Simulation summary

At the r²SCAN-D4//ωB97X-D3(BJ) level, the protonolysis reaction InFI₂(g) + HI(g) → InI₃(g) + HF(g) shows a molar reaction enthalpy Δ_rH at T = 298 K of -73.8 kJ/mol. At the PBE0-D3(BJ)//ωB97X-D3(BJ) level, the protonolysis reaction TiH(CH₃)Cl₂(g) + H₂(g) → TiH₂(CH₃)Cl(g) + HCl(g) (remark: the same calculation in ωB97M-V missed its lab check on transition metals' reaction enthalpies) shows a molar reaction enthalpy Δ_rH at T = 298 K of 194.9 kJ/mol. At the PW6B95-D3(BJ)//ωB97X-D3(BJ) level, the formation of [Cu(SiH₂Cl)(acac)Cl] from [Cu(acac)] and SiH₂Cl₂ by gas-phase oxidative addition (acac: acetylacetonate) (remark: the same calculation in ωB97M-V missed its lab check on transition metals' reaction enthalpies; a species has a lower, rearranged form; a species is a high-lying triplet, not what would really form) shows a molar reaction enthalpy Δ_rH at T = 298 K of 123.4 kJ/mol. According to ωB97M-V//ωB97X-D3(BJ), the protonolysis reaction W(NH₂)₂Br₃(g) + NH₃(g) → W(NH₂)₃Br₂(g) + HBr(g) (remark: this method missed its lab check on transition metals' reaction enthalpies; strong spin-orbit coupling is left out) has a molar reaction enthalpy Δ_rH at T = 298 K of 22.2 kJ/mol, a reaction Gibbs free energy (T = 100 °C, p = 1 bar) of 23.3 kJ/mol, a reaction Gibbs free energy (T = 200 °C, p = 1 bar) of 23.0 kJ/mol, a reaction Gibbs free energy (T = 300 °C, p = 1 bar) of 22.4 kJ/mol and a reaction Gibbs free energy (T = 400 °C, p = 1 bar) of 21.7 kJ/mol.